DFT results

Formula; Symmetry; Case; experiment; Theory; Remark; Result
ordered SnAs1.5P0.5; Imm2; temperature: 300; -; Boltzmann equation in r2SCAN+rVV10; relaxed again to a c axis 10% shorter than its try's; "direction-averaged lattice contribution to the thermal conductivity at room temperature from Boltzmann transport theory at the r2SCAN level 6.45 W m⁻¹ K⁻¹; lowest principal lattice thermal conductivity at room temperature from the phonon Boltzmann equation with r2SCAN force constants 2.40 W m⁻¹ K⁻¹; ratio of largest to smallest principal lattice thermal conductivity at room temperature from the phonon Boltzmann equation at the r²SCAN level 3.63; average phonon linewidth-to-frequency ratio at room temperature from the Boltzmann transport equation with r2SCAN 1.19 %; off-diagonal share of the lattice thermal conductivity at room temperature from r2SCAN Boltzmann transport 1.12 %"
zinc-blende InP; F-43m; temperature: 300, grain: 20; thermal conductivity 0.7 W/(cm K) (zincblende, 300 K); Boltzmann equation in r2SCAN+rVV10; -; "direction-averaged lattice contribution to the thermal conductivity at room temperature from Boltzmann transport theory at the r2SCAN level 70.73 W m⁻¹ K⁻¹; lowest principal lattice thermal conductivity at room temperature from the phonon Boltzmann equation with r2SCAN force constants 70.73 W m⁻¹ K⁻¹; ratio of largest to smallest principal lattice thermal conductivity at room temperature from the phonon Boltzmann equation at the r²SCAN level 1.00; average phonon linewidth-to-frequency ratio at room temperature from the Boltzmann transport equation with r2SCAN 0.28 %; off-diagonal share of the lattice thermal conductivity at room temperature from r2SCAN Boltzmann transport 0.40 %; average κ_lat (r2SCAN+vdW, 300 K, grain size 20 nm) 5.22 W m⁻¹ K⁻¹"